compound & space group & case & functional & remark & result \\
\hline
AlBNP & P3m1 & -0.75% biaxial strain in the (0001) plane & r2SCAN meta-GGA & - & energy relative to the unstrained structure 1.996 meV atom⁻¹; average in-plane normal stress (+ tensile, − compressive) -3.570 GPa \\
trigonal Be5CdTe6 & P31m, No. 157 & - & HSE06 hybrid DFT & - & calculated smallest direct gap 3.132 eV \\
trigonal Mg3Cd3S4Te2 & P3m1, No. 156 & - & DFT-LDA & - & hole effective mass m_h* harmonically averaged over directions 0.382 m_0 \\
cubic Sc6Ga2N & Fm-3m, No. 225 & (001)-plane biaxial strain: -0.5% & DFT-LDA & - & electronic density of states near the Fermi level (within about 0.2 eV) 0.839 states/eV per atom \\
triclinic AuInTe2 & P1, No. 1 & - & r2SCAN+SOC & - & CBM effective mass 0.40 m_0 \\
Ca6SeTeS4 & C2 & - & r2SCAN+D3(BJ)-ATM & doubtful & CBM effective mass 0.41 m_0 \\
monoclinic AsBi3P2 & Cm, No. 8 & - & MACE-MPA-0+D3(BJ) (machine-learned potential) & - & highest zone-center phonon frequency of the computed cell 235.1 cm-1 \\
tetragonal ordered Sc0.875Ga0.125N & I4/mmm, No. 139 & - & SevenNet-l3i5+D3(BJ) (machine-learned potential) & - & single-crystal elastic constant C44 141.9 GPa; Poisson's ratio (Hill) 0.230; v_L (polycrystal) 9.220 km s⁻¹; v_t (polycrystal) 5.460 km s⁻¹; Θ_D (elastic) 807.8 K \\